| Compound | Space group | Case | Functional | Remark | Result | experimental value |
|---|---|---|---|---|---|---|
| Mo4GaS8 | F-43m | (001) surface, 9.7 Å film | DFT (LDA) | doubtful: it includes the strain energy of another functional's geometry | surface energy per unit area 0.73 J m-2 | - |
| BiSbTe3 | - | Se substituting for Te (next to 2 Bi and 1 Sb) in a sheet, 1 in 12 | DFT-PBE | doubtful | ionisation energy 5.30 eV | - |
| NiAg | P-6m2 | - | revPBE | - | Fermi velocity averaged over the Fermi surface 2.858 10⁵ m/s; max. atomic spin moment ms 0.431 μB | - |
| InGaSb2 | P3m1 | (11-20) surface, 6.7 Å film | RPBE | - | ionisation energy 4.79 eV | - |
| GaSb-I | - | - | DFT-PBE | doubtful: the k-mesh, or the interpolation on it, may be too coarse | vL (polycrystal) 3.644 km s⁻¹; transverse acoustic velocity vT in polycrystalline form 1.882 km s⁻¹; Debye temperature derived from elastic moduli 201.8 K | longitudinal speed of sound = 4.26 km/s (298 K), transverse speed of sound = 2.52 km/s, Debye temperature = 266 K (zincblende, 300 K) |
| Nb4VSe8 | P63/mmc | - | PET-OMat-S (machine-learned potential) | - | formation energy from the elements -0.90 eV/atom | - |
| sodium lithium gallium telluride (NaLiGa2Te4) | I-4 | (100) face, 16.9 Å film | HSE06@PBE | - | calculated minimum vertical band gap 2.285 eV | - |
| alpha-Ti3AlC2 | - | vanadium on the titanium site (3-fold site), 1 in 24 | DFT-PBEsol | - | density of states N(E) averaged over approximately EF ± 0.4 eV 0.321 states/eV per atom | - |